Calculated properties

Pb₂SSe, atomically thin sheet, +2% equibiaxial in-plane strain; r2SCAN; theoretical band-gap energy 1.8 eV
lithium metatitanate (#71), [001], [100] shear strain component = +3.38%; PBE; theoretical band-gap energy 2.2 eV
gadolinium titanium nitride (Gd₂TiN₃) (#71), (100) biaxial strain, ε∥ = +2%, ε⊥ = 0; PBEsol; theoretical band-gap energy 0.0 eV
palladium cobalt germanide (PdCoGe₂) (#31); rSCAN; theoretical band-gap energy 0.0 eV
SiGe (#8); GFN1-xTB (tight binding); theoretical band-gap energy 0.2 eV [experimental value: Si0.5Ge0.5 (alloy, amorphous): optical gap = 1.45 eV (film, hydrogenated a-Si,Ge:H, about 50 at.% Ge, glow discharge, Tauc plot)]
yttrium lanthanum nitride (YLaN₂) (#123), at the lattice parameters of YLuN₂; LAK; theoretical band-gap energy 0.0 eV
rhombohedral lithium niobate (#161); PBE0@PBE; theoretical band-gap energy 6.1 eV [experimental value: optical gap = 3.72 eV (single crystal, undoped)]
yttrium gallium nitride (YGaN₂) (#166); LAK; theoretical band-gap energy 2.2 eV
lanthanum yttrium oxide (La₄Y₂O₉) (#12), at a pressure of 15 GPa; HSE06@PBE; theoretical band-gap energy 5.4 eV
scandium yttrium nitride (Sc₄YN₅) (#139), uniaxial strain ∥ [001]: +0.5%; LAK; theoretical band-gap energy 0.5 eV
magnesium zirconium titanium oxide (Mg₂ZrTiO₆) (#123); HSE06; theoretical band-gap energy 2.0 eV
magnesium cadmium zinc oxide (MgCd₂ZnO₄) (#38), -3.6% (001) biaxial strain; PBE; theoretical band-gap energy 0.4 eV
Pb₃GeSe₄, atomically thin sheet; PBE; theoretical band-gap energy 0.9 eV
niobium molybdenum oxide (Nb₃MoO₈) (#65); SCAN; theoretical band-gap energy 0.0 eV
scandium indium oxide (ScIn₃O₆) (#164), uniaxial strain ∥ [112̄0]: +1.6%; PBE; theoretical band-gap energy 1.1 eV
Lu₂Bi₂AsCl (#156), at the lattice parameters of Y₂Bi₂AsCl; vdW-DF-cx; theoretical band-gap energy 0.0 eV